Computed values

Task: estimate the rVV10 result for Pt5Ir4 (I4/mmm, no. 139).
Answer: density of states within about 0.2 eV of the Fermi level 1.422 states/eV per atom

Q: What does GGA-PBEsol give for Cu2VZrGe4 (P4mm, no. 99)?
A: The lowest optical phonon at the zone centre (negative if imaginary) is 97.91 cm⁻¹.

Task: estimate the r²SCAN result for inverse perovskite InTi3N (+2.4% (111) biaxial strain).
Answer: energy relative to the unstrained cell 7.342 meV/atom and mean in-plane stress, positive in tension 4.153 GPa

Task: estimate the optB88-vdW result for K3SeO4F (P-43m) (on the lattice of K3TeO4F).
Answer: calculated smallest direct gap 4.078 eV

Q: What does r2SCAN+D3(BJ) give for CBr3F3Si (C2/m, no. 12) (same cell size and shape as CCl3F3Si)?
A: The mean electron mass is 1.32 m_e.

Q: What does vdW-DF-cx give for AlIr6Cd5 (Immm, no. 71)?
A: The volume is 16 Å³/atom.

Q: What does r²SCAN give for AlHf7C2N2 (Pmm2, no. 25) (+3% biaxial strain in (001), no Poisson relaxation)?
A: The density of states within about 0.4 eV of the Fermi level is 0.468 states/eV per atom, the energy relative to the unstrained cell is 38.77 meV/atom and the mean in-plane stress, positive in tension is 12.73 GPa.

Task: estimate the mBJ result for Ni2SiO4 spinel (pressurized to 5 GPa).
Answer: net moment 0.6 μB/atom